Q: What does WC give for an O atom occupying a F lattice site (OF) in matlockite-type SrFCl (space group P4/nmm) (O doping level: 12.5%)?
A: The total magnetic moment per cell is 1 Bohr magnetons and the maximum site-projected spin moment is 0.753 Bohr magnetons.

Task: estimate the WC result for a Mg atom occupying a Ga lattice site (MgGa) in ScInGaAlS<sub>6</sub> (space group R3) (1/4 substitution) (remark: doubtful).
Answer: total magnetic moment per cell 0.370 Bohr magnetons and maximum site-projected spin moment 0.017 Bohr magnetons

Q: What does mBJ give for a Si atom occupying a B lattice site (SiB) in cristobalite-type boron phosphate (1/5 substitution)?
A: The total magnetic moment per cell is 1 Bohr magnetons and the maximum site-projected spin moment is 0.316 Bohr magnetons.

Task: estimate the DFT-PBE result for a P atom occupying a Se lattice site (PSe) in rock-salt calcium selenide (1/16 substitution) (remark: doubtful: the moment doesn't fit the electron count, so bands are partly filled on this k-mesh).
Answer: total magnetic moment per cell 0.777 Bohr magnetons and maximum site-projected spin moment 0.185 Bohr magnetons

Task: estimate the PBE+D3(BJ) result for an As atom occupying a Se lattice site (AsSe) in InGa<sub>3</sub>SeS<sub>3</sub> (space group P3m1) (1/4 substitution) (remark: doubtful: the moment doesn't fit the electron count, so bands are partly filled on this k-mesh).
Answer: total magnetic moment per cell 0.556 Bohr magnetons and maximum site-projected spin moment 0.069 Bohr magnetons

Task: estimate the DFT-PBEsol result for a P atom occupying an O lattice site (PO) (next to 1 Al and 2 Ga) in GaAlO<sub>3</sub> (space group Cm) (P doping level: 5.56%).
Answer: total magnetic moment per cell 1 Bohr magnetons and maximum site-projected spin moment 0.320 Bohr magnetons

Task: estimate the DFT (LDA) result for a Hg atom occupying an Al lattice site (HgAl) (6-fold site) in theta-aluminum oxide (1/12 substitution).
Answer: total magnetic moment per cell 1 Bohr magnetons and maximum site-projected spin moment 0.185 Bohr magnetons

Task: estimate the DFT-PBE result for a neutral Al-site vacancy (VAl) (14-fold site) in IrCo<sub>2</sub>Ni<sub>3</sub>Al<sub>6</sub> (space group I4/mmm) (24-atom host supercell) (remark: doubtful).
Answer: total magnetic moment per cell 2.35 Bohr magnetons and maximum site-projected spin moment 0.547 Bohr magnetons

Q: What does DFT-PBEsol give for a N atom occupying an O lattice site (NO) (next to 2 Al and 2 Hf) in Al<sub>4</sub>HfTiO<sub>10</sub> (space group Amm2) (N doping level: 10%)?
A: The total magnetic moment per cell is 0.928 Bohr magnetons.

Task: estimate the DFT (r2SCAN) result for a neutral Cd-on-Ga antisite in MgCdGa4O8 (space group F-43m) (28-atom cell) (remark: doubtful).
Answer: total magnetic moment per cell 1 Bohr magnetons

Task: estimate the DFT-PBEsol result for B at a substitutional site (BC) in a sheet of carbon (C) (1/32 substitution) (remark: doubtful: the moment doesn't fit the electron count, so bands are partly filled on this k-mesh).
Answer: total magnetic moment per cell 0.556 Bohr magnetons and maximum site-projected spin moment 0.015 Bohr magnetons

Task: estimate the DFT-PBEsol result for a neutral Y-site vacancy (VY) in YGa<sub>2</sub>N<sub>3</sub> (space group P3m1) (24-atom host supercell).
Answer: total magnetic moment per cell 1 Bohr magnetons and maximum site-projected spin moment 0.426 Bohr magnetons

Task: estimate the DFT (LDA) result for a Pb atom occupying an Y lattice site (PbY) (site 1 of 3) in YScN<sub>2</sub> (space group P3m1) (1/9 substitution) (remark: doubtful: the moment doesn't fit the electron count, so bands are partly filled on this k-mesh).
Answer: total magnetic moment per cell 0.618 Bohr magnetons and maximum site-projected spin moment 0.131 Bohr magnetons

Task: estimate the DFT-PBEsol result for a Mn atom occupying a Fe lattice site (MnFe) in full-Heusler TaFe<sub>2</sub>Al (space group Fm-3m) (1/16 substitution) (remark: doubtful).
Answer: total magnetic moment per cell 0.333 Bohr magnetons and maximum site-projected spin moment 0.177 Bohr magnetons

Task: estimate the DFT (r2SCAN) result for a neutral N-site vacancy (VN) (site 3 of 6) in GaAl<sub>5</sub>N<sub>6</sub> (space group Cm) (36-atom host supercell).
Answer: total magnetic moment per cell 1 Bohr magnetons and maximum site-projected spin moment 0.046 Bohr magnetons

Task: estimate the PBEsol+D3 result for an As atom occupying a Se lattice site (AsSe) (site 2 of 2) in Al<sub>4</sub>TeSe<sub>2</sub>S (space group P3m1) (1/8 substitution) (remark: doubtful).
Answer: total magnetic moment per cell 0.066 Bohr magnetons and maximum site-projected spin moment 0.027 Bohr magnetons

Q: What does DFT-PBE give for a Sn atom occupying a Sb lattice site (SnSb) in Ca<sub>4</sub>Sb<sub>2</sub>Se (space group P-6m2) (Sn doping level: 25%)?
A: The total magnetic moment per cell is 1 Bohr magnetons and the maximum site-projected spin moment is 0.117 Bohr magnetons.

Q: What does HSEsol give for Zn substituting for Ga (site 2 of 2) in GaAl2N3 (space group Cm) (1 in 6) (remark: doubtful)?
A: The total magnetic moment per cell is 1 Bohr magnetons and the maximum site-projected spin moment is 0.180 Bohr magnetons.

Task: estimate the PBEsol+D3(BJ) result for a neutral Sn-site vacancy (VSn) in rutile stannic oxide (24-atom host supercell).
Answer: total magnetic moment per cell 4 Bohr magnetons and maximum site-projected spin moment 0.649 Bohr magnetons

Task: estimate the DFT-PBEsol result for a Sb atom occupying a Co lattice site (SbCo) in cobalt chromite (CoCr<sub>2</sub>O<sub>4</sub>) (space group I4<sub>1</sub>/amd) (1/4 substitution).
Answer: total magnetic moment per cell 16 Bohr magnetons and maximum site-projected spin moment 2.818 Bohr magnetons

Task: estimate the DFT-PBE result for Hf substituting for Ta in K2TaNbO6 (space group Pmm2) (1 in 4) (remark: doubtful: the moment doesn't fit the electron count, so bands are partly filled on this k-mesh).
Answer: total magnetic moment per cell 0.765 Bohr magnetons and maximum site-projected spin moment 0.056 Bohr magnetons

Task: estimate the PW91+U result for a neutral Se-site vacancy (VSe) (next to 3 Mn and 1 Zn) in MnZnSe<sub>2</sub> (space group R3m) (28-atom host supercell) (remark: not the ground state).
Answer: total magnetic moment per cell 35 Bohr magnetons and maximum site-projected spin moment 4.566 Bohr magnetons

Q: What does HSE06@PBE give for a neutral H interstitial defect (H<sub>i</sub>) in ordered W<sub>0.75</sub>Mo<sub>0.25</sub>O<sub>3</sub> (space group Pmm2) (32-atom host supercell)?
A: The total magnetic moment per cell is 1 Bohr magnetons and the maximum site-projected spin moment is 0.258 Bohr magnetons.

Task: estimate the PW91 result for a N atom occupying an O lattice site (NO) (site 3 of 6) in MgZn<sub>2</sub>O<sub>3</sub> (space group P3m1) (N doping level: 5.56%).
Answer: total magnetic moment per cell 1 Bohr magnetons and maximum site-projected spin moment 0.671 Bohr magnetons